First-principles data

## cubic Y2O3, O_{i}, charge +2, C1 symmetry, local vibrational mode: the highest of 2
RPBE at r2SCAN's lattice results
remark: its lab check passed, but had no case like this
harmonic wavenumber: 816 cm-1

## GaAs, Be_{Ga}–V_{As} center, charge 0, Cs symmetry, local vibrational mode: the highest of 3
RPBE at r2SCAN's lattice results
harmonic wavenumber (64-site cell, one k-point): 592 cm-1

## β-Si3N4(0001) with NH2 and NH coverages of 6.0 and 6.0 nm⁻², band of the Si-N stretch of NH2 bonded to Hf and Si (the lower in wavenumber of 2 such; one mode per cell) at the reacting site after the step N-H* + N-HfCl3* → (N)2HfCl2* + HCl (earlier: HfCl4 binds at N-H and loses Cl as HCl), A_cell = 1.5 nm²
rev-vdW-DF2 results
remark: such values missed their lab check in r2SCAN+rVV10; the product may have lower forms; less sure, as it couples to atoms that were held
harmonic wavenumber: 732 cm-1

## clean Ru(0001), band of the wag of H bonded to B and Ru (the higher in wavenumber of 2 such; one mode per cell) at the reacting site after the step BH3 → BH2* + H*, A_cell = 1.0 nm²
GGA-PBEsol results
remark: such values missed their lab check in r2SCAN+rVV10; the product may have lower forms
harmonic wavenumber: 591 cm-1

## ZrSiO4 (space group I41/amd), P_{Si}, charge +1, D2d symmetry, local vibrational mode: the only one
PBEsol at r2SCAN's lattice results
remark: its lab check passed, but had no case like this; may lie within the host's longitudinal optical band
harmonic wavenumber: 1106 cm-1

## HfZrO4 (space group Pc), Mg_{Hf}–Si_{Hf} center, polar orthorhombic phase, Hf and Zr in alternate (001) planes, charge -2, C1 symmetry, local vibrational mode: the highest of 3, mainly a stretch of O-Si
r²SCAN results
remark: its lab check passed, but had no case like this
harmonic wavenumber: 1001 cm-1
harmonic wavenumber (³⁰Si in place of ²⁸Si at the defect's Si): 987 cm-1
harmonic wavenumber (¹⁸O in place of ¹⁶O at an O 1.60 Å from the defect's Si): 975 cm-1

## TiN(111) terminated by a full monolayer of NH on the next-layer N sites, band of the antisymmetric Ti-N stretch of NH bonded to three Ti (mixed with the Ti-N stretch of NH bonded to three Ti; 19 modes per cell), A_cell = 0.9 nm²
rev-vdW-DF2 results
remark: such values missed their lab check in r2SCAN+rVV10; an idealized termination; less sure, as it couples to atoms that were held
harmonic wavenumber (intensity-weighted mean): 419 cm-1

## Ge, F_{i}–F_{i} center, at the measured lattice, charge 0, C2h symmetry, local vibrational mode: the highest of 4, shared by the defect's F and F
GGA-PBEsol results
remark: the cell may be too small
harmonic wavenumber (64-site cell, one k-point): 413 cm-1

## wurtzite GaN (space group P63mc), Zn on Ga's site next to interstitial Be, charge +1, Cs symmetry, local vibrational mode: the 2nd highest of 7
PBEsol at r2SCAN's lattice results
remark: may lie within the host's longitudinal optical band
harmonic wavenumber: 767 cm-1

## InP, Mg_{In}–Si_{In} center, charge 0, Cs symmetry, local vibrational mode: the 2nd highest of 12 found about its light atoms
r²SCAN results
remark: further local modes may be missing
harmonic wavenumber: 408 cm-1
harmonic wavenumber (64-site cell, one k-point): 409 cm-1
harmonic wavenumber (³⁰Si in place of ²⁸Si at the defect's Si): 400 cm-1

## MgO, B_{Mg}–V_{Mg} center, charge -1, Cs symmetry, local vibrational mode: the 3rd highest of 4, mainly a stretch of O-B
RPBE at r2SCAN's lattice results
remark: its lab check passed, but had no case like this
harmonic wavenumber: 811 cm-1

## (101) surface of α-cristobalite SiO2 with 4.9 Q³ silanols/nm², band of the O-H stretch of hydrogen-bonded OH bonded to Si (one mode per cell) at the reacting site after the step O-HfCl3* + MeOH → O-HfCl2(OMe)* + HCl (earlier: HfCl4 binds at O-H and loses Cl as HCl), A_cell = 1.6 nm²
rev-vdW-DF2 results
remark: such values missed their lab check in r2SCAN+rVV10; the product may have lower forms
harmonic wavenumber: 3277 cm-1

## clean Mo(110), band of the bend of CH bonded to two C and Co (the 2nd highest in wavenumber of 6 such; one mode per cell) at the reacting site after the step CoCp(CO)2 → Co(C5H5)(CO)* + CO*, A_cell = 1.1 nm²
GGA-PBEsol results
remark: such values missed their lab check in r2SCAN+rVV10; the product may have lower forms
harmonic wavenumber: 1204 cm-1

## hexagonal La2O3 (space group P-3m1), N on O's site next to Si on La's site, charge -2, at a 6-fold site of O, C1 but nearly Cs symmetry, local vibrational mode: the highest of 3, mainly a stretch of Si-N
HSE06 at r2SCAN's lattice results
remark: its lab check passed, but had no case like this
harmonic wavenumber: 680 cm-1

## hydroxylated monoclinic HfO2(-111), with 2.3 terminal OH and 2.3 bridging OH per nm², band of the antisymmetric Hf-O stretch of O bonded to two Hf (mixed with the bend of OH bonded to two Hf; one mode per cell) at the reacting site after the step O-H* + HfCp2Cl2 → O-Hf(C5H5)2Cl* + HCl, 1.3 nm² cell
GGA-PBEsol results
remark: such values missed their lab check in r2SCAN+rVV10; the product may have lower forms
harmonic wavenumber: 725 cm-1

## 2H-WS2 (space group P63/mmc), N_{S}–V_{S} center, 2H polytype, at the measured lattice, charge -1, C1 symmetry, local vibrational mode: the 3rd highest of 4
RPBE results
harmonic wavenumber: 533 cm-1